First-principles data

Formula; Space group; Case; Method; Unit-cell parameter a [Å]; c-axis length [Å]; Crystallographic density Dx [g/cc]; Nearest-neighbor distance averaged over all atoms [Å]; Minimum first-shell coordination distance d_min of Mg [Å]; Maximum first-shell bond length around magnesium [Å]
rhombohedral Mg4Zn3O7; R-3m, No. 166; biaxially strained by +1.2% in the (0001) plane; r2SCAN; 3.029; 51.00; 4.984; 2.124; 2.109; 2.125